Calculated properties

ordered Hf<sub>0.5</sub>Ti<sub>0.5</sub>O<sub>2</sub> (P-4m2, No. 115), using the HfZrO<sub>4</sub> cell parameters | DFT (PBE) | nearest-neighbor distance averaged over all atoms 2.014 Å | mean distance d<sub>avg</sub> of the 4 nearest atoms from the Ti site 1.993 Å
TaWS4 (P-6m2), +2% biaxial strain in the (0001) plane, other dimensions held | PBE+D3(BJ) | nearest-neighbor distance averaged over all atoms 2.451 Å | smallest first-neighbour distance of tungsten 2.437 Å | maximum distance from W to its first-shell neighbors 2.437 Å
BaSrRu2O6 (Amm2), +1.5% biaxial strain in the (100) plane, other dimensions held | DFT (PBE) | nearest-neighbor distance averaged over all atoms 2.145 Å | smallest first-neighbour distance of oxygen 1.955 Å | maximum distance from O to its first-shell neighbors 2.095 Å
TaNbCo6 (P4/mmm), +3.6% shear strain between [110] and [001] | DFT (PBE) | nearest-neighbor distance averaged over all atoms 2.534 Å | smallest first-neighbour distance of cobalt 2.533 Å | maximum distance from Co to its first-shell neighbors 2.602 Å
CaCdPb (P-62m, No. 189), using the CaCdSn cell parameters | DFT-LDA | nearest-neighbor distance averaged over all atoms 2.980 Å | mean distance d<sub>avg</sub> of the 9 nearest atoms from the Pb site 3.063 Å
ordered PtGe<sub>0.5</sub>Si<sub>0.5</sub> (P2<sub>1</sub>/c, No. 14), using the Ni<sub>2</sub>GeSi cell parameters | DFT (PBE) | nearest-neighbor distance averaged over all atoms 2.355 Å | mean radius of the first coordination shell around the platinum site 2.496 Å
RuBN<sub>2</sub> (P-6m2, No. 187), using the FeBN<sub>2</sub> cell parameters | rVV10 | nearest-neighbor distance averaged over all atoms 1.632 Å | mean distance d<sub>avg</sub> of the 3 nearest atoms from the Ru site 1.632 Å
ordered Ge<sub>0.25</sub>Si<sub>0.75</sub> (R3m, No. 160), under biaxial strain of +3% in the (0001) plane, other dimensions fixed | DFT (PBE) | nearest-neighbor distance averaged over all atoms 2.419 Å | smallest first-neighbour distance of germanium 2.456 Å | maximum distance from Ge to its first-shell neighbors 2.467 Å
InAlO3 (R32), +2.25% uniaxial strain along [0001], other dimensions held | DFT (PBEsol) | nearest-neighbor distance averaged over all atoms 1.988 Å | smallest first-neighbour distance of aluminum 1.938 Å | maximum distance from Al to its first-shell neighbors 2.002 Å
ZrSnSe4, sheet, -1.5% biaxial strain in its plane | DFT (r2SCAN) | nearest-neighbor distance averaged over all atoms 2.684 Å | geometric thickness (center to center of the outermost atoms) 3.200 Å | smallest first-neighbour distance of zirconium 2.683 Å | maximum distance from Zr to its first-shell neighbors 2.733 Å
SnReSe<sub>4</sub> (P3m1, No. 156), using the SnReS<sub>4</sub> cell parameters | rev-vdW-DF2 | nearest-neighbor distance averaged over all atoms 2.589 Å | mean distance d<sub>avg</sub> of the 3 nearest atoms from the Se site 2.590 Å
3C-gallium phosphide, using the AlP cell parameters | DFT-LDA | nearest-neighbor distance averaged over all atoms 2.352 Å | mean distance d<sub>avg</sub> of the 4 nearest atoms from the Ga site 2.352 Å
Ti<sub>2</sub>NbTa<sub>2</sub>C<sub>5</sub> (R3m, No. 160), under biaxial strain of -1.5% in the (0001) plane, other dimensions fixed | DFT (PBE) | nearest-neighbor distance averaged over all atoms 2.185 Å | smallest first-neighbour distance of carbon 2.159 Å | maximum distance from C to its first-shell neighbors 2.216 Å
PdPb4 (Ccce), +1% uniaxial strain along [010], other dimensions held | DFT (PBEsol) | nearest-neighbor distance averaged over all atoms 2.869 Å | smallest first-neighbour distance of palladium 2.869 Å | maximum distance from Pd to its first-shell neighbors 2.907 Å
ordered PbSe<sub>0.5</sub>Te<sub>0.5</sub> (R3m, No. 160), using the Hg<sub>2</sub>SeTe cell parameters | DFT (PBEsol) | nearest-neighbor distance averaged over all atoms 2.937 Å | mean distance d<sub>avg</sub> of the 4 nearest atoms from the Pb site 3.066 Å
GeSb<sub>2</sub>Se<sub>4</sub>, 2D slab, +2.4% in-plane biaxial strain | rev-vdW-DF2 | nearest-neighbor distance averaged over all atoms 2.806 Å | geometric thickness (center to center of the outermost atoms) 10.28 Å | smallest first-neighbour distance of selenium 2.668 Å | maximum distance from Se to its first-shell neighbors 3.022 Å